Ge–Si oxidation by H2O2(aq) in SiGe modeled as the GeH(GeH3)2-SiH3 cluster, stepwise oxidation mechanism, 3 additional explicit waters, etchant concentration 1 mol/L by ωB97M-V/SMD//B3LYP-D4 (remark: this method missed its lab check; the change with temperature is unreliable; ωB97M-V's barriers for Ge and SiGe are far above those from measured etch rates) => Gibbs energy barrier at 80 °C (largest rise from the reactants or any minimum reached first) 143.0 kJ/mol, log10 of the Eyring rate per bond in s⁻¹ (80 °C, 1 mol/L of etchant) -8.3
cubic TiSrO3, Co interstitial (Co_i) by HSE06 (remark: a lower state may be missing; this method missed its lab check on levels) => emission width at 300 K (electron capture at charge +3) 0.68 eV
methylated amorphous SiO2 (a model of SiOCH), with 2.8 Si-CH3 and 1.4 OH per nm², inhibitor layer of hexamethyldisilazane (bound by SiMe3(NHSiMe3) + H* → SiC3H9* + SiC3H11N), 1.45 nm² cell by ωB97M-V//r2SCAN+rVV10 (remark: r2SCAN+rVV10 missed its lab check on layers' densities and losses; another form might fill its gaps; one patch of a glass that a learned potential made; the slab may have a lower form) => saturation coverage (until sites run out or further molecules gain over 0.5 eV less than the first) 0.7 molecules per nm²
hydrogen interstitial in an tungsten(110)/amorphous HfO2/tungsten(110) stack, 1.6 angstrom from the electrode's outer atomic plane at interface no. 1, 8.8×10¹³ per square centimetre by PBEsol (remark: one site in one model; only its sign was checked against measurements) => shift of the electron barrier (positive if the effective work function rises) 0.02 eV
bare α-Al2O3(0001), surface Al atom (bonded to 3 O, and to O of the adsorbate; 0.2 Å above the adsorbate-free surface's top heavy atom) beside reacted SiMe3(OH) (split into C2H7OSi (on Al and O) and CH3 (on Al)), coverage 0.73 per nm² by HSE06 ΔSCF on r2SCAN+rVV10 geometries (remark: its lab check passed, but had no case like this; other products may be lower) => core-level Al 2p3/2 binding-energy shift (relative to the substrate's own line) 0.01 eV
hydroxylated monoclinic ZrO2(-111), with 4.5 bridging OH per nm², reaction [C4H10O3P]H* + Hf(NMe2)4 → [C4H10O3P]Hf(NMe2)3* + HNMe2 (Hf(NMe2)4 = tetrakis(dimethylamido)hafnium) at a full inhibitor layer of butylphosphonic acid (bound by BuPO3H2 + OH* → PC4H10O3* + H2O; 4.5 per nm²), 1.33 nm² cell, gas at 10 Pa by transition-state theory on optB88-vdW//r2SCAN+rVV10 (remark: not checked against measurements; an unconfirmed saddle; the reference layer relaxed to a lower form; with estimated vibrations) => Arrhenius activation energy of the reaction from the adsorbed state (250 °C) 0.45 eV, log10 of the rate constant of the reaction from the adsorbed state in s⁻¹ (250 °C) 5.5, log10 of the reaction probability per collision (250 °C) -5.0
amorphous Si3N4 with 4.3 NH2 and 4.3 NH per nm², reaction N-H* + Mo(MeCp)(CO)2(NO) → N-Mo(CO)2(NO)* + MeCpH (Mo(MeCp)(CO)2(NO) = dicarbonyl(methylcyclopentadienyl)(nitrosyl)molybdenum) at a full inhibitor layer of acetic acid (bound by AcOH + NH2* → C2H3O2* + NH3; 4.3 per nm²), less one molecule per cell,, 1.16 nm² cell, gas at 10 Pa by transition-state theory on ωB97M-V//r2SCAN+rVV10 (remark: not checked against measurements; its edge-sharing tetrahedra may be unusually reactive; one patch of a glass that a learned potential made; the slab has a lower form; with estimated vibrations) => log10 of the rate constant of the reaction from the adsorbed state in s⁻¹ (250 °C) -13.0
P2(a) → 2 P(a), RhAl(110), Al/Rh termination by rev-vdW-DF2 (remark: this method missed its lab check; an adsorbate's atoms are at most weakly bonded to each other) => activation barrier from the adsorbed reactant 0.82 eV
gaseous ReCl3 by PBE0-D3(BJ) (remark: a ground state's spin is unsure) => energy of the triplet relative to the quintet 26.6 kJ/mol, energy of the broken-symmetry singlet relative to the quintet 57.4 kJ/mol
CO3²⁻ binding to [Al(H2O)6]³⁺ in water to give [Al(HCO3)(OH)(H2O)4]⁺ with release of H2O, ligand, in any protonation state: carbonate by PBE0-D3(BJ)/SMD//B3LYP-D4 with 12 explicit outer waters (remark: the same calculation in ωB97M-V/SMD missed its lab check; the method's mean absolute error on like measurements is 2.2 log units) => log10 of the binding constant at 25 °C 10.0
clean (111) surface of copper, C atom (bonded to 3 H and Ga) of intact adsorbed GaMe, adsorption density 1.14 nm⁻² by PBEsol ΔSCF on r2SCAN+rVV10 geometries (remark: its lab check passed, but had no case like this; the hole is probably overscreened in this small cell) => core-level C 1s binding energy (from the Fermi level, calibrated to one measured line) 283.94 eV
amorphous In-Ga-Zn oxide (In:Ga:Zn = 2:1:3), O atom (bonded to 2 In and 1 Ga; 3.08 Å from the defect) at an O vacancy holding one H (charge -1; as H on metal; the missing O was bonded to 2 In, 1 Ga and 1 Zn; nearest metals In at 2.1 Å, Zn at 2.1 Å, Ga at 2.1 Å, In at 2.2 Å and Zn at 3.3 Å) by r²SCAN (remark: such values missed their lab check; a learned potential made the glass; metals trap two of the electrons, and in HSE06 such forms are almost never as stable as charge +1; includes a lasting rearrangement of the glass) => quadrupole coupling C_Q of ¹⁷O 5.48 MHz, field-gradient asymmetry η 0.45
CoSi2, (375) surface, fluorite structure, unreconstructed, terrace ending in a whole Si-Co-Si layer, vicinal to (111), lowest-energy edge termination in PBEsol at midway chemical potentials, whose least coordinated atom is Si with 5 neighbours, with 1 more Si atom per period than the crystal and its terraces would have by LDA on rescaled PBEsol geometries (remark: not checked against measurements) => surface energy (chemical potentials midway between the pure elements' limits) 2.1 J/m²
reaction Ni(dmap)* → Ni(CH3N(CH3)CH2C(CH3)O)* + H* on Si-terminated NiSi2(111), dmap: 1-dimethylamino-2-propoxide by RPBE//rev-vdW-DF2 (remark: the barrier may be too low, as DFT didn't follow the whole path) => activation barrier from the adsorbed reactant 1.53 eV
bare ruthenium(0001), reaction SiH3(nBu) → C4H11Si* + H* (by C-H scission; SiH3(nBu) = butylsilane), lateral cell area: 1.01 nm² by optB88-vdW//r2SCAN+rVV10 (remark: not checked against measurements; other bonds change too) => reaction energy (from the separated reactants to the adsorbed products) -2.18 eV
gas-phase ion-pair dissociation e⁻ + COCl2 → ClCO⁺ + Cl⁻ + e⁻ by PBE0-D3(BJ)//ωB97X-D3(BJ) (remark: not checked against measurements) => thermochemical threshold energy at 0 K 8.22 eV
monoclinic P21/c HfO2 doped with 6.25% Ti on the cation sites, Hf30Ti2O64 SQS supercell, one configuration, matched to the polar phase's (111) plane at +3% biaxial strain, own lowest-energy orientation by r2SCAN+rVV10 => density 10.092 g/cm³, effective polar phonon frequency 328 cm-1
dissociative electron attachment to gas-phase CF3COF yielding CF3CO⁻ + F, parent molecule: trifluoroacetyl fluoride by PBE0-D3(BJ)//ωB97X-D3(BJ) (remark: not checked against measurements) => thermochemical threshold energy at 0 K 3.66 eV
Sr-substituted polar orthorhombic HfO2 with Sr on 9.38% of cation sites and 4.69% of the O sites vacant to compensate it, σ = 0, Hf29Sr3O61 SQS (one configuration), monodomain, direction 1 = longest axis, direction 3 = +P defined from the fluorite structure by r²SCAN (remark: not checked against measurements; the polar phase is strongly distorted) => piezoelectric constant e31 0.03 C/m², piezoelectric constant e32 -0.57 C/m², piezoelectric constant e15 0.43 C/m², piezoelectric constant e24 0.76 C/m²
ScPdSi [Pnma], r2SCAN structure, axes b < a < c by r2SCAN + Boltzmann transport with a constant mean free path (remark: this method missed its lab check; so anisotropic that a polycrystal's value can lie far from the mean) => apparent carrier density from the size of the mean Hall coefficient at 295 K 2.69 ×10²² cm⁻³, Hall mobility at 295 K per nm of mean free path 1.27 cm²/(V s)
tetragonal (P42/nmc) HfO2 with Y on 9.38% of the cation sites and P on 9.38% of the cation sites, stress-free, one quasi-random Hf26Y3P3O64 cell by HSE06 (remark: not checked against measurements; the tetragonal cell is distorted, and is tetragonal only on average) => calculated band gap (counting any defect levels) 6.0 eV
clean monoclinic HfO2(-111) surface, Cl atom (in ClMoO2; bonded to Mo) of the adsorbed product of the step MoO2Cl2 → MoO2Cl* + Cl*, adsorption density 0.76 nm⁻² by r2SCAN ΔSCF on r2SCAN+rVV10 geometries (remark: its lab check passed, but had no case like this; the product may have lower forms) => core-level Cl 2p3/2 binding energy (from the vacuum level of the adsorbate-free surface, calibrated to one measured line) 204.92 eV
Si(100)-(2×1), with one Cl on each dimer atom, reaction SiHCl3 → SiHCl2* + Cl* (opening one of the surface's Si-Si bonds), 1.18 nm² cell, gas at 10 Pa by transition-state theory on r2SCAN+rVV10 (remark: this method missed its lab check on sticking probabilities; a higher saddle may lie on the way; an unconfirmed saddle; the product can fall back, so it assumes a further step that takes 1 s; with estimated vibrations) => log10 of the net rate per site in s⁻¹, ignoring competing reactions (150 °C) -37.7, log10 of the net rate per site in s⁻¹, ignoring competing reactions (250 °C) -31.3, log10 of the net rate per site in s⁻¹, ignoring competing reactions (350 °C) -28.4, log10 of the net rate per site in s⁻¹, ignoring competing reactions (450 °C) -26.3
the gas-phase dissociative ionization e⁻ + Si(NEtMe)(OMe)3 → Si(OMe)3⁺ + NEtMe + 2 e⁻ by r2SCAN-D4//ωB97X-D3(BJ) (remark: not checked against measurements) => thermochemical threshold energy at 0 K 10.19 eV